Within PBEsol, ordered Ta₀.₅Nb₀.₅P in Pmm2 (-1% biaxial strain in the (001) plane) is found to have a ΔE vs. the undeformed cell of 3.998 meV/atom and an avg. in-plane stress (+ = tension) of -4.121 GPa.
Within PET-OMat-S (machine-learned potential), Ni₃Zn₃Ge₂ in Pm (+1% biaxial strain in the (001) plane) is found to have a ΔE vs. the undeformed cell of 1.283 meV/atom and an avg. in-plane stress (+ = tension) of 1.597 GPa.
Within PET-OMat-S (machine-learned potential), Cu2NiSnSe4 in I-4 (+1.5% biaxial strain in the (110) plane, other dimensions held) is found to have a ΔE vs. the undeformed cell of 4.267 meV/atom and an avg. in-plane stress (+ = tension) of 1.952 GPa.
Within PET-OMat-S (machine-learned potential), Pd3Ni4Ge4Si in I4mm (+1% biaxial strain in the (001) plane) is found to have a ΔE vs. the undeformed cell of 1.582 meV/atom and an avg. in-plane stress (+ = tension) of 1.773 GPa.
Within Stillinger-Weber (force field), ordered Hg₀.₅Zn₀.₅Se in P3m1 (+1% biaxial strain in the (0001) plane, other dimensions held) is found to have a ΔE vs. the undeformed cell of 2.276 meV/atom and an avg. in-plane stress (+ = tension) of 1.423 GPa.
MoCr₂Si₆ in C222 (-0.5% biaxial strain in the (001) plane) was studied in PBE, where its ΔE vs. the undeformed cell equals 0.837 meV/atom and its avg. in-plane stress (+ = tension) equals -2.096 GPa.
Within PET-OMAD-S (machine-learned potential), CuInTe₂ in R3m (+1.6% biaxial strain in the (0001) plane, other dimensions held) is found to have a ΔE vs. the undeformed cell of 5.073 meV/atom and an avg. in-plane stress (+ = tension) of 1.648 GPa.
Cs2AgSbBr6 double perovskite in Fm-3m (-3% biaxial strain in the (001) plane, other dimensions held) was studied in LDA, where its ΔE vs. the undeformed cell equals 17.70 meV/atom and its avg. in-plane stress (+ = tension) equals -3.194 GPa.
Pb₂ZrTiO₆ in P4mm (-0.8% uniaxial strain along [100]) was studied in PET-OMat-S (machine-learned potential), where its ΔE vs. the undeformed cell equals 0.407 meV/atom and its σ_uniaxial (tensile > 0) equals -1.121 GPa.
WMoGeSi₃ in Amm2 (+1% biaxial strain in the (100) plane, other dimensions held) was studied in PBEsol, where its ΔE vs. the undeformed cell equals 4.670 meV/atom and its avg. in-plane stress (+ = tension) equals 5.407 GPa.
Within PBE, Zn₄ZrSb₂As₂ in P4/mmm (-1.5% biaxial strain in the (001) plane) (remark: doubtful) is found to have a ΔE vs. the undeformed cell of 3.784 meV/atom.
Fe2CoNiB2 in Fmm2 (+2.25% biaxial strain in the (001) plane) was studied in PET-OMat-S (machine-learned potential), where its ΔE vs. the undeformed cell equals 10.69 meV/atom and its avg. in-plane stress (+ = tension) equals 8.204 GPa.
Within PBEsol, ordered Ge₀.₅Si₀.₅O₂ in Cmmm (-2.4% uniaxial strain along [100]) is found to have a ΔE vs. the undeformed cell of 8.033 meV/atom and a σ_uniaxial (tensile > 0) of -12.77 GPa.
Within EAM (force field), FePtNi₆ in P4/mmm (+3% uniaxial strain along [110]) is found to have a ΔE vs. the undeformed cell of 4.638 meV/atom and a σ_uniaxial (tensile > 0) of 4.004 GPa.
Within r2SCAN, ordered Mg₀.₅Hg₀.₅S in R3m (-1.5% biaxial strain in the (0001) plane) is found to have a ΔE vs. the undeformed cell of 3.504 meV/atom and an avg. in-plane stress (+ = tension) of -1.518 GPa.
Within SevenNet-l3i5 (machine-learned potential), Mg3Zn2O5 in R-3m (-1% uniaxial strain along [1-100]) is found to have a ΔE vs. the undeformed cell of 0.673 meV/atom and a σ_uniaxial (tensile > 0) of -2.206 GPa.
CdZnW₂O₈ in P2 (+1.6% uniaxial strain along [001], other dimensions held) was studied in PBE, where its ΔE vs. the undeformed cell equals 2.058 meV/atom and its σ_uniaxial (tensile > 0) equals 3.634 GPa.
Within PET-MAD-S 1.6 (machine-learned potential), In₄GaP₃As₂ in R3m (+1.2% biaxial strain in the (0001) plane) is found to have a ΔE vs. the undeformed cell of 2.905 meV/atom and an avg. in-plane stress (+ = tension) of 1.473 GPa.
NiCu in C2/m (+2.4% uniaxial strain along [010], other dimensions held) was studied in EAM (force field), where its ΔE vs. the undeformed cell equals 4.616 meV/atom and its σ_uniaxial (tensile > 0) equals 5.074 GPa.
Cs₂TeI₆ in Fm3̄m (-1% uniaxial strain along [111]) was studied in MACE-MPA-0+D3(BJ) (machine-learned potential), where its ΔE vs. the undeformed cell equals 0.293 meV/atom and its σ_uniaxial (tensile > 0) equals -0.209 GPa.
Pb7S5Te2 in C2/m (+1.5% uniaxial strain along [010], other dimensions held) was studied in PBEsol, where its ΔE vs. the undeformed cell equals 1.760 meV/atom and its σ_uniaxial (tensile > 0) equals 1.332 GPa.
Within PBE+D3(BJ), NaCl-type NaH (+1.2% uniaxial strain along [001]) is found to have a ΔE vs. the undeformed cell of 0.270 meV/atom and a σ_uniaxial (tensile > 0) of 0.580 GPa.
TaWCo₆ in P4/mmm (-3.6% uniaxial strain along [110]) was studied in PBE (remark: doubtful), where its ΔE vs. the undeformed cell equals 21.00 meV/atom.
Within SevenNet-0 (machine-learned potential), ZnSnN₂ in R3m (+0.75% biaxial strain in the (11-20) plane) is found to have a ΔE vs. the undeformed cell of 1.207 meV/atom and an avg. in-plane stress (+ = tension) of 1.817 GPa.
Within PET-MAD-S 1.6 (machine-learned potential), Mg₂Cu in P6₂22 (-1% uniaxial strain along [1-100]) is found to have a ΔE vs. the undeformed cell of 0.494 meV/atom and a σ_uniaxial (tensile > 0) of -0.890 GPa.
Within PBE+D3(BJ), Sb₄SSe₂Te₃ in Cm (+2% biaxial strain in the (001) plane, other dimensions held) is found to have a ΔE vs. the undeformed cell of 5.646 meV/atom and an avg. in-plane stress (+ = tension) of 1.520 GPa.
Ti₂AgCu₃Al₂ in Pm (-4.5% biaxial strain in the (010) plane) was studied in PET-OMat-S (machine-learned potential), where its ΔE vs. the undeformed cell equals 46.68 meV/atom and its avg. in-plane stress (+ = tension) equals -12.59 GPa.
IrCu₆Al in R3̄m (-2% biaxial strain in the (0001) plane) was studied in MACE-MPA-0 (machine-learned potential), where its ΔE vs. the undeformed cell equals 9.917 meV/atom and its avg. in-plane stress (+ = tension) equals -6.421 GPa.
Within PET-MAD-S 1.6 (machine-learned potential), CuAlGeSe₄ in I4̄ (-1% biaxial strain in the (100) plane) is found to have a ΔE vs. the undeformed cell of 1.013 meV/atom and an avg. in-plane stress (+ = tension) of -0.701 GPa.
Within PBE+D3(BJ), BiSb₃Te₆ in R3m (+1.5% biaxial strain in the (0001) plane) is found to have a ΔE vs. the undeformed cell of 2.995 meV/atom and an avg. in-plane stress (+ = tension) of 0.977 GPa.
YSc₂N₃ in C2/m (+0.5% biaxial strain in the (100) plane) was studied in PBE, where its ΔE vs. the undeformed cell equals 0.678 meV/atom and its avg. in-plane stress (+ = tension) equals 2.046 GPa.
Within Tersoff (force field), 24R-SiC (+2.4% uniaxial strain along [1-100], other dimensions held) is found to have a ΔE vs. the undeformed cell of 8.811 meV/atom and a σ_uniaxial (tensile > 0) of 11.19 GPa.